zinc-blende gallium(III) arsenide (No. 216), Pt_i, charge +1, spin 1/2, about C1 symmetry, nucleus: Pt with 3 As at 2.36 to 2.62 Å and 3 Ga at 2.43 to 2.73 Å, part of the defect, 2.36 Å from the atom with the most spin
functional: HSE
remark: transition-metal guests' couplings missed their lab check; the orbital term is left out, and may be large
axial component (A∥ − A_iso)/2 of the ¹⁹⁵Pt hyperfine tensor: -72.5 MHz

C (Fd-3m), Pt on C's site, charge -2, spin 1, about C3v symmetry, nucleus: Pt with 7 C at 1.89 to 2.52 Å, part of the defect and with the most spin
functional: DD-PBE0 on HSE06 geometries
remark: transition-metal guests' couplings missed their lab check; the ground state is unsure; the orbital term is left out, and may be large
axial component (A∥ − A_iso)/2 of the ¹⁹⁵Pt hyperfine tensor: -226 MHz

rutile SnO2 (P42/mnm), Pt on Sn's site, charge +1, spin 1/2, about D2h symmetry, nucleus: Pt with 6 O at 1.94 to 2.00 Å, part of the defect and with the most spin
functional: r²SCAN on HSE06 geometries
remark: transition-metal guests' couplings missed their lab check; the orbital term is left out, and may be large; in a test radical the isotropic part was over 25% off the all-electron value
axial component (A∥ − A_iso)/2 of the ¹⁹⁵Pt hyperfine tensor: -167 MHz

wurtzite AlN (P63mc), Pt on Al's site, charge -2, spin 1/2, about C1 symmetry, nucleus: Pt with 3 N at 2.06 to 2.18 Å, part of the defect and with the most spin
functional: r²SCAN on HSE06 geometries
remark: transition-metal guests' couplings missed their lab check; the orbital term is left out, and may be large; in a test radical the isotropic part was over 25% off the all-electron value
axial component (A∥ − A_iso)/2 of the ¹⁹⁵Pt hyperfine tensor: -250 MHz